NaLiNb2S4 (P-3m1)
functional: GGA-PBEsol
compression modulus: 87 GPa

GaNi4Mn4Nb4Si3 (P-43m)
functional: MACE-MPA-0 (machine-learned potential)
remark: without LO-TO splitting
highest phonon wavenumber at q = 0 (without LO–TO splitting): 292 1/cm

fcc titanium
functional: rev-vdW-DF2
density of states N(E) averaged over approximately E_F ± 0.2 eV: 1.694 states/eV per atom
Fermi-surface average of v_F: 3.519 10⁵ m/s
Hill shear modulus: 34.16 GPa
Young's modulus (Voigt–Reuss–Hill average): 92.90 GPa
ν_VRH: 0.360
isotropic aggregate V_P: 5.782 km/s
expt.: Ti (hcp, P63/mmc): Young's modulus 110 GPa; Ti (phase not stated): Poisson's ratio 0.306 (120 K), longitudinal speed of sound 6070 m/s (polycrystal, 293 K, isotropic, unbounded solid); Ti (α hcp, P63/mmc): shear modulus 43 GPa

Hf4MoGe3 (I4/mcm)
functional: r²SCAN
elastic stiffness c33: 282.2 GPa
elastic stiffness c44: 46.33 GPa
ν_VRH: 0.297
isotropic aggregate V_P: 4.660 km/s
polycrystalline shear wave velocity: 2.506 km/s
Debye temperature from elastic wave velocities: 318.5 K

NiPd2Fe8Mn (Pmm2)
functional: HSE
remark: doubtful: the cell isn't fully relaxed
E_f: -0.10 eV/atom

Zr2FeIr2CoAl2 (P-4m2), on the lattice of Ti2FeIr2CoAl2
functional: HSE
density of states N(E) averaged over approximately E_F ± 0.2 eV: 0.102 states/eV per atom
electron spin polarization in an energy window around E_F: 100 %
maximum atom-resolved spin moment: 1.493 Bohr magnetons

W2TiTa (Fm-3m)
functional: M11-L
density of states N(E) averaged over approximately E_F ± 0.4 eV: 1.182 states/eV per atom

TlRhSe2 (R-3m), on the lattice of KRhSe2
functional: GGA-PBEsol
density of states N(E) averaged over approximately E_F ± 0.2 eV: 0.451 states/eV per atom
Fermi-surface average of v_F: 3.700 10⁵ m/s
Hill shear modulus: 21.06 GPa
Young's modulus (Voigt–Reuss–Hill average): 56.13 GPa
elastic stiffness c11: 111.3 GPa
elastic stiffness c12: 41.15 GPa

Ti2N2S (Cmc2_1), +2% [001] uniaxial strain
functional: r²SCAN
longest Ti–X distance (X = first-shell neighbor): 1.913 Å
mean transverse normal strain: -0.455 %

SnMg2Se4 (Fd-3m)
functional: LDA
E_f: -0.82 eV/atom

ordered AlP0.5As0.5 (Pmn2_1)
functional: MACE-MPA-0 (machine-learned potential)
lowest zone-center optical phonon frequency (negative if imaginary): 66.23 1/cm

GeSi5 (P-3m1), -2% [0001] uniaxial strain
functional: LDA
remark: doubtful: the gap is so narrow that the bands may be inverted
effective mass of electrons: 0.29 mₑ

Pd2Au5AgHg (P-1), P-1 order with 100% unlike pairs
functional: r²SCAN-L
remark: doubtful: it includes the strain energy of another functional's geometry
E_f: -0.06 eV/atom

MoMnBr5 (C2/c)
functional: vdW-DF-C09
maximum atom-resolved spin moment: 4.472 Bohr magnetons

Ca2SnO4 (calcium orthostannate) (Pbam), biaxial ε_∥ = +3%, (100) plane
functional: HSE
computed bandgap: 4.26 eV
expt.: unstrained Ca2SnO4 (Pbam): band gap 5.05 eV

Ni3CoRu6 (P4mm)
functional: SOGGA
magnetic moment per atom: 0.12 μ_B/atom

VZrBaSrO6 (F-43m)
functional: GGA-PBEsol
E_f: -3.08 eV/atom

Sn3Si3C4Ge2 (Pmm2)
functional: HSE
computed bandgap: 0.00 eV

GaB3N3As (P3m1)
functional: GGA-PBEsol
elastic stiffness c33: 588.5 GPa
elastic stiffness c44: 123.8 GPa
ν_VRH: 0.276
empirical Vickers hardness estimate: 17.16 GPa
isotropic aggregate V_P: 8.579 km/s
polycrystalline shear wave velocity: 4.770 km/s

PdFe3 (Immm)
functional: GGA-PBEsol
remark: doubtful
spin-orbit-induced magnetic anisotropy energy (positive for an easy axis): 0.015 meV/atom
K_MCA (> 0 for an easy axis): 0.200 MJ/m³

CdLaPS (R-3m)
functional: GGA-PBEsol
E_f: -1.19 eV/atom

Ru5ZrSi4 (P4/mmm)
functional: HSE
computed bandgap: 0.00 eV

Pt3V (Pmmn)
functional: SOGGA
computed bandgap: 0.00 eV

Al2Ag2Sr (P4/nmm)
functional: GGA-PBEsol
lowest zone-center optical phonon frequency (negative if imaginary): 61.24 1/cm